DFT results

Within r2SCAN+rVV10, TlPb2Te4 (space group R-3m) is found to have a volume of 33.8 Å³ per atom.
Within r²SCAN, hexagonal SrMn4Sb5 (space group No. 187) (remark: the magnetic order is undecided) is found to have a net magnetic moment of 1.49 μB per atom.
Within HSEsol, Tl2CdSnSe4 (space group I-42m) is found to have a formation energy of -0.51 eV per atom.
tetragonal Rh3Be5 (space group No. 139) was studied in GGA-PBE, where its net magnetic moment equals 0.00 μB per atom.
monoclinic CuZn(OH)3Cl (space group No. 11) was studied in r2SCAN+rVV10, where its density equals 3.65 g/cm³ and its cohesive energy equals 3.68 eV/atom.
Within r2SCAN+U, Rb2MgVF6 (space group Fm-3m) is found to have a volume of 14.0 Å³ per atom.
cubic Sr3CdO4 (space group No. 221) was studied in r²SCAN, where its density equals 5.65 g/cm³, its energy above competing phases equals 39 meV/atom and its cohesive energy equals 4.74 eV/atom.
Sr2NiO2Cl2 (space group I4/mmm) (transition: Néel) was studied in r2SCAN+U fit to orders, Monte Carlo, where its Néel temperature by the fit to orders equals 127 K.
Within PBE+U, tetragonal Rb2MnCl5 (space group No. 123) is found to have a static dielectric constant of 8.2.
tetragonal CdMnTe2 (space group No. 122) was studied in r2SCAN+rVV10, where its net magnetic moment equals 0.00 μB per atom.
Within r2SCAN+rVV10, orthorhombic HgIBr (space group No. 19) is found to have a net magnetic moment of 0.00 μB per atom.
Within r²SCAN, orthorhombic Ba2Cu3O6 (space group No. 47) is found to have a density of 5.31 g/cm³, an energy above competing phases of 32 meV/atom, a cohesive energy of 4.56 eV/atom and a states at Fermi level of 0.37 per eV per atom.